Simulation summary

* diffusion of the pair of substitutional Mo and a vacancy on Ni sites along the Σ3 (111)[1-10] symmetric tilt grain boundary in CsCl-type NiAl: PBEsol (remark: not checked against measurements; a lower path may exist) migration activation energy Ea,m parallel to [1-10] 2.82 eV, migration activation energy Ea,m parallel to [11-2] 2.82 eV, lowest activation energy for migration along the boundary minus that in the bulk 0.21 eV, migration barrier in the easiest direction minus the bulk's, plus the segregation energy -0.36 eV
* pristine C54 TiSi₂(001), C atom (bonded to 3 H and C; one of 3 alike) of intact adsorbed SiH3(NiPr2), θ = 0.64 nm⁻²: RPBE ΔSCF on r2SCAN+rVV10 geometries (remark: its lab check passed, but had no case like this; the thin slab distorts; the surface is metastable, as it has a lower form; a bond of the surface opens; the hole is probably overscreened in this small cell; a charge-transfer final state, so the main line may lie higher) C 1s BE (vs. EF, one-point calibration to experiment) 285.08 eV
* amorphous GaZnO_x (Ga/Zn = 2/1), Zn atom (bonded to 4 O; 3.58 Å from the defect) at interstitial H (charge -1; as H on metal; nearest metals Zn at 1.6 Å, Ga at 1.9 Å, Ga at 2.9 Å, Ga at 2.9 Å and Ga at 3.0 Å): r²SCAN (remark: not checked against measurements; a learned potential made the glass; usually not the lowest form at this charge; without the cell's charged background, about 0.2 eV higher per unit of positive charge; with the core hole its sign may differ) initial-state ΔBE(Zn 1s) vs. the Zn mean in the defect-free film -0.29 eV, Zn 1s binding energy shift without final-state effects, relative to the same atom in the absence of the defect -0.18 eV
* RhSi [Pnma, no. 62], dissolved Mn, Δμi ≤ 0 and vacancy E_f ≥ 0 as the only bounds on the rich limits, no limits from other compounds: PBEsol on r2SCAN geometries (remark: the same calculation in r2SCAN missed its lab check; this route is in doubt) Q (V_Rh mechanism, equilibrium, Rh-rich, from the most stable site) 5.92 eV, equilibrium activation energy Q for diffusion via Rh vacancies in the Si-rich limit, measured from its lowest-energy site 3.81 eV
* amorphous GaZnO_x (Ga/Zn = 1/5), Zn atom (bonded to 4 O at 1.92 to 2.26 Å), defect-free, melt-quenched sample 6: r2SCAN with semicore states (remark: such values missed their lab check; a learned potential made the glass) ⁶⁷Zn quadrupole coupling constant (C_Q) 33.9 MHz
* the reaction Ru(CH2CHCHCH2)(PhEt)* → Ru(CH2CHCHCH)(PhEt)* + H* on Ru(0001) precovered with 3.8 NH per nm², 1.59 nm² cell, PhEt: ethylbenzene: harmonic transition-state theory on rev-vdW-DF2 (remark: this method missed its lab check on clean surfaces' barriers; a bond is so stretched that an adsorbate may be little more than its pieces; may be too fast, as any rise to the separated fragments isn't counted) log10 of the forward rate constant in s⁻¹ at 200 °C 7.8, log10 of the forward rate constant in s⁻¹ at 300 °C 8.6, log10 of the forward rate constant in s⁻¹ at 400 °C 9.2
* wurtzite GaN [P6₃mc, no. 186], N vacancy complexed with a Be-for-Ga substitution, charge +2, atom: Ga with 3 N at 1.86 to 1.87 Å, 2.3 Å from the defect: r2SCAN ΔSCF (remark: such values missed their lab check, which had only other elements) Ga 2p core-level shift relative to the perfect crystal 1.62 eV, initial-state term of ΔEB(Ga 2p) (defective minus perfect crystal) 1.74 eV, final-state relaxation contribution to the Ga 2p BE shift from the perfect-lattice value -0.12 eV
* Ti migration along the coincidence-lattice interface of Cu(111) with Si-terminated 3C-SiC(111), domain-matched at 13:9 surface unit cells, 13.9° twist, SiC carrying strains of -1.4% and -1.4%: r²SCAN (remark: this method missed its lab check; an idealized interface) sum of migration energy along [-101] and any defect formation energy 2.27 eV, sum of migration energy along [1-21] and any defect formation energy 2.27 eV, activation energy difference relative to bulk diffusion, along the easiest direction 0.40 eV, effective boundary activation energy with segregation, Qgb + E_seg, minus the bulk activation energy (lowest-Q direction) -0.55 eV
* GaF₃(01-12), fivefold site, ligand transfer F* + TiCl4 → Cl* + TiFCl3, which hands Cl to a top Ga atom (originally bonded to 5 F), surface area of 2.01 nm² per cell: ωB97M-V//r2SCAN+rVV10 (remark: r2SCAN+rVV10 missed its lab check on barriers; a more strongly bound state lies off this path; no saddle was found; the ligand ends on another atom) effective activation energy Ea,eff (largest uphill climb from any state to a later one, desorption included) 1.07 eV
* Ta [P4₂/mnm, no. 136], He interstitial, p(He) = 1 bar, compound formation neglected: PBEsol on rescaled r2SCAN geometries (remark: not checked against measurements) base-10 logarithm of the solid solubility of helium at 100 °C in atoms per matrix atom -47.6, base-10 logarithm of the solid solubility of helium at 400 °C in atoms per matrix atom -29.3, base-10 logarithm of the solid solubility of helium at 800 °C in atoms per matrix atom -20.7
* amorphous HfO2 on monolayer WS2, S atom (bonded to 3 W at 2.37 to 2.38 Å; 3.2 Å from the defect's centre; 1.4 Å into the monolayer WS2 from the other interface) at an S vacancy (charge -1; spin moment 1 μB; 1.5 Å into the monolayer WS2 from the interface) in a stack: r2SCAN ΔSCF on HSE06+D3(BJ) geometries (remark: atoms' shifts narrowly missed their lab check; one small model of the interface; the mean of any spin-split line) sulfur 2p binding-energy shift relative to the mean line inside defect-free monolayer WS₂ -0.57 eV
* clean Ge(001)-2×1 at an in-plane strain of −1.5%, reaction SiH3CH3(g) → SiH2CH3* + H* (dissociative adsorption) at the two atoms of one dimer (bare Ge and bare Ge), A = 2.48 nm² per surface cell: transition-state theory on RPBE//r2SCAN+rVV10 (remark: r2SCAN+rVV10 missed its lab check on barriers) log10 of the number of barrier crossings per second per free site from the gas at 1 Torr, 300 °C -5.8, log10 of the number of barrier crossings per second per free site from the gas at 1 Torr, 400 °C -4.7, log10 of the number of barrier crossings per second per free site from the gas at 1 Torr, 500 °C -3.8
* Si₃H₈ on Si-terminated CoSi₂(111) with 1.3 iPr-amd nm⁻² preadsorbed, 1.49 nm² cell, iPr-amd: N,N'-diisopropylacetamidinate: optB88-vdW//rev-vdW-DF2 (remark: the same calculation in rev-vdW-DF2 missed its lab check on clean surfaces) adsorption energy (negative values indicate binding) -0.56 eV
* a Si vacancy with added 2 H near the interface of HfO2/SiO2 on Si0.75Ge0.25(001) strained to Si, 3.1 Å into the Si0.75Ge0.25 from interface 1, the upper (001) face of Si0.75Ge0.25 against SiO2: HISS (remark: one site in one model; not checked against measurements) total binding energy with respect to 2 isolated H atoms (positive = stable), with the charge state held at 0 6.76 eV, binding energy vs. 2 free H atoms (bound if > 0), Fermi energy at the valence-band maximum of Si₀.₇₅Ge₀.₂₅ 6.65 eV
* alpha-quartz SiO2 [P3221], Hf on Si's site next to S on O's site, charge +1, spin 1/2, about C1 symmetry, nucleus: Si with 3 O at 1.60 Å and 1 S at 2.13 Å, 2.13 Å from the atom with the most spin: PBEsol on HSE06 geometries (remark: the isotropic part lacks core polarization) ²⁹Si isotropic hf coupling (Axx + Ayy + Azz)/3 24.5 MHz, A_dip(²⁹Si) (A∥ = A_iso + 2A_dip) 0.44 MHz
* AlN(10-10) with one OH adsorbed at each top-layer Al site and one H at each top-layer N site, N atom (in C6H18N3Ti; bonded to 2 C and Ti; one of 3 alike) of the adsorbed product of the step O-H* + Ti(NMe2)4 → O-Ti(NMe2)3* + HNMe2, θ = 1.08 nm⁻²: r2SCAN+rVV10 (remark: the surface is metastable, as it has a lower form; the product may have lower forms) length of the shortest nitrogen–carbon bond 1.45 Å, longest N–C bond 1.46 Å, N–Ti bond length 1.89 Å, vertical distance above the highest heavy atom of the adsorbate-free surface 2.3 Å
* As2Se3 [C2/m], vanadium (V, which isn't a vacancy) on As's site, on the 4i site with 6 Se neighbours at a mean 2.68 Å, with the pure elements as reservoirs: HSE06 (remark: a hybrid suits this metal reservoir poorly; not checked against measurements) ΔHf (EF = E_VBM + Eg/2) -3.02 eV, favoured charge state with the Fermi energy at the middle of the band gap 0.00 e, ΔEf(q = 0) with the Fermi energy at the VBM -3.02 eV, ΔEf(q = -1) with the Fermi energy at the VBM -2.27 eV
* HI adsorbed on the Al-terminated RuAl(100) surface pre-covered by 5.6 I nm⁻², in-plane cell area 1.07 nm²: RPBE//rev-vdW-DF2 (remark: the same calculation in rev-vdW-DF2 missed its lab check on clean surfaces; an adsorbed state may be short-lived; it binds differently on the clean surface) change in E_ads with respect to the pristine surface (positive = less strongly bound) 0.27 eV
* 8-layer MoS₂ slab with the stacking sequence AbA BcB CaC AbA BcB CaC AbA BcB, stacking sequence read from the bottom up, capital letters denote anions: rev-vdW-DF2 (remark: not checked against measurements; this method probably binds layers somewhat too strongly) interlayer binding energy Eb per interface 22.67 meV/Å²
* amorphous In-Ga oxide (In:Ga = 1:2), O atom (bonded to 3 Ga; 3.97 Å from the defect) at interstitial H (charge -1; as a hydroxyl; nearest metals Ga at 2.3 Å, Ga at 2.5 Å, Ga at 2.5 Å, Ga at 2.6 Å and In at 3.0 Å): r²SCAN (remark: such values missed their lab check; a learned potential made the glass; metals trap two of the electrons, and in HSE06 such forms are almost never as stable as charge +1; includes a lasting rearrangement of the glass) ¹⁷O quadrupolar coupling constant C_Q 4.37 MHz, asymmetry parameter of the nuclear quadrupole interaction 0.55
* GeO2 on Ge(001), Ge atom (bonded to 3 Ge at 2.48 to 2.54 Å; 4.7 Å from the defect's centre; 2.1 Å into the Ge from the interface) at interstitial H (charge -1; 5.0 Å into the Ge from the interface) in a stack: PBEsol ΔSCF on HSE06 geometries (remark: atoms' shifts narrowly missed their lab check; one small model of the interface) Ge 2p BE shift vs. the same atom without the defect -0.71 eV, Ge 2p ΔBE, initial-state part (with defect minus without, same atom) -0.73 eV, final-state contribution to the Ge 2p core-level shift relative to the same atom without the defect 0.02 eV
* TiSi [Pnma, no. 62], randomly placed Ti atoms on Si sites, defect concentration 6% on the Si sublattice, 3.1 per 100 sites overall, FM starting configuration, frozen lattice, orientationally averaged: r2SCAN + Kubo-Greenwood on PBEsol geometries (remark: may be somewhat high, as the method gives the perfect crystal a resistivity too; the host has few or slow carriers, so it may be off severalfold; this functional tends to overestimate metals' moments; relaxed without spin) residual resistivity ρ_↑ of the spin channel parallel to the initial magnetic moments 270 uOhm cm, spin-resolved residual resistivity for spin opposite to the starting magnetization 320 uOhm cm
* surface-fluorinated bixbyite In₂O₃(111) (F coverage: 3.4 atoms/nm²), ligand transfer F* + SiBr4 → Br* + SiFBr3, which hands Br to a top In atom (originally bonded to 3 O and 3 F), surface area of 1.78 nm² per cell: transition-state theory on rev-vdW-DF2//r2SCAN+rVV10 (remark: r2SCAN+rVV10 missed its lab check on barriers; a higher saddle may lie on the way; a lower path may exist; the barrier may be largely the molecule's release from another site; the reagent may bind far more strongly at the surface's O) log10 k_ads→TS (s⁻¹) at 150 °C, adsorbed state as reactant 0.7, log10 k_ads→TS (s⁻¹) at 250 °C, adsorbed state as reactant 3.1, log10 k_ads→TS (s⁻¹) at 350 °C, adsorbed state as reactant 4.7
* hexagonal La₂O₃, Mn-for-La substitution, charge +1, spin 3/2, about Cs symmetry, nucleus: La with 7 O at 2.37 to 2.70 Å, 3.91 Å from the atom with the most spin, mean of 2 alike: DD-PBE0 on HSE06 geometries (remark: hardly checked against measurements for such a metal; this charge is never the stable one; the isotropic part lacks core polarization) ¹³⁹La isotropic hyperfine coupling constant 0.26 MHz, lanthanum-139 axial hyperfine parameter b (with A∥ = a + 2b) -0.20 MHz
* Si₀.₅Ge₀.₅(100)-(2×1), with one F on each dimer atom, etch step (*Si)2SiF2 + F(g) → (*Si)SiF3 + *Si• (F• breaking the Si-Si back bond; once the site has reacted with 1 F2), Si site with starting neighbours F 1.59 Å, F 1.59 Å, Si 2.34 Å, Si 2.35 Å, cell area 1.22 nm²: r2SCAN+rVV10 (remark: not checked against measurements; its electronic state is in doubt; one random arrangement of the alloy) reaction energy from the separated reactants to the product -4.04 eV
* NiSi₂ [Fm-3m, no. 225], Cd-for-Ni substitution, Δμi ≤ 0 and vacancy E_f ≥ 0 as the only bounds on the rich limits, no limits from other compounds: PBEsol on r2SCAN geometries (remark: not checked against measurements) dissolution energy of Cd from bulk Cd (Ni-rich) 4.91 eV, dissolution energy of Cd from bulk Cd (Si-rich) 3.55 eV
* tetragonal SrTiO₃ [I4/mcm, no. 140], Al-for-Ti substitution, total magnetic moment 2 μB for q = +1 and 1 μB for q = 0: DD-r2SCAN + one-dimensional multiphonon theory with HSE06 coupling (remark: one charge is never the lowest (negative U); the carrier changes its orbital on the way; depends on the cell's size; may include a distortion of the host itself; from an extrapolated curve; such values missed their lab check badly, and real capture can be far faster) direct multiphonon-emission cross section for valence-band hole capture at 300 K, q = 0 4.3e-15 cm²
* *MoOCl₃ → *MoCl₃ + *O on Mo(110) predosed with aluminum to 14.3 atoms nm⁻², in-plane cell area 1.12 nm²: optB88-vdW//rev-vdW-DF2 (remark: the same calculation in rev-vdW-DF2 missed its lab check on clean surfaces' barriers; further bonds break past the saddle) transition-state energy referenced to the vapor-phase reactant -3.26 eV, ETS(covered) − ETS(clean), both relative to the gas phase 1.49 eV
* bare anatase TiO₂(101) surface, reaction Ti* + Hacnac(g) → Ti(acnac)* + H* (on O) (acnac = 4-iminopent-2-en-2-olate) at a top Ti atom (originally bonded to 5 O), surface area of 1.55 nm² per cell: r2SCAN+rVV10 (remark: not checked against measurements; a state may be metastable) reaction energy of the ligand's uptake -1.44 eV
* Si–N bond cleavage by aqueous H₂PO₄⁻ in the silicon nitride cluster model Si(NH₂)₂F-NHSiH₃, associative attack at 1 molar etchant, with 3 more water molecules included explicitly: B3LYP-D4/C-PCM (remark: this method missed its lab check; probably overstates the barrier, as another protonated group would leave first; rough, as its top isn't a saddle; B3LYP-D4 and ωB97M-V disagree, so the saddle may be misplaced; ωB97M-V's Si-N barriers are far below those from measured etch rates) rise in G at 25 °C evaluated between the same two points as the ωB97M-V barrier 34.8 kJ mol⁻¹
* La-substituted tetragonal HfO₂ (P42/nmc) at 12.5% of cation sites with compensating vacancies at 3.12% of O sites, in a planar dopant arrangement filling adjacent cation planes in turn normal to the a axis of the polar phase, variable-cell relaxation to zero stress, Hf₂₈La₄O₆₂ supercell: PBEsol (remark: not checked against measurements; the tetragonal cell is distorted, and is tetragonal only on average) shortest axis of the pseudocubic unit cell 5.114 Å, intermediate axis length of the pseudocubic unit cell 5.157 Å, longest pseudocubic lattice parameter 5.169 Å
* a-InGaZnO₄ (cooling rate 3 K/ps), Ga atom (bonded to 5 O; 1.63 Å from the defect) at an O vacancy (charge +2; the missing O was bonded to 3 Ga; nearest metals Ga at 1.6 Å, Ga at 2.1 Å, Ga at 2.7 Å, Ga at 2.7 Å and In at 3.2 Å): LAK on r2SCAN geometries (remark: such values missed their lab check; a learned potential made the glass; includes a lasting rearrangement of the glass) ⁷¹Ga quadrupolar coupling constant C_Q -10.7 MHz